DFT results

## Y2Pt6P (C2/m, monoclinic)
r²SCAN results
a-axis length: 9.665 Å
b: 5.590 Å
c-axis length: 6.006 Å
interaxial angle β in the conventional cell: 103.5 degrees

## Na2Te3Mo3O16 (C2, monoclinic), neutral point defect V_O (site 6 of 8), 24-atom supercell, referenced to the pure elements
r²SCAN results
E_form: 3.02 eV

## (11-20)-oriented Ag2CuAl2 surface (R3m, rhombohedral), 8.6-Å-thick slab
HISS results
E_vac − E_F: 4.07 eV

## TiNb3CN3 (Pm-3m, cubic), point defect S_C, sublattice concentration 1/4
PET-OMAD-S (machine-learned potential) results
ΔE_sub: 0.77 eV

## (11-20)-oriented BaNiGe2 surface (R-3m, rhombohedral), 6.1-Å-thick slab
r²SCAN results
specific surface energy: 0.70 J/m2

## Pd5Au2Sb (C2/m, monoclinic)
TM results
DOS near E_F (about ±0.4 eV): 0.459 states/eV per atom

## Ti6CSb2 (P-62m, hexagonal), neutral point defect N_i, 27-atom supercell, referenced to the pure elements
PET-OMat-S (machine-learned potential) results
E_form: -1.82 eV

## La2PtN2 (I4/mmm), (110) surface, 10.5 Å film
r²SCAN results
avg. NN distance r_NN: 2.202 Å
slab thickness between the outermost nuclei: 7.819 Å
min. internuclear distance: 2.101 Å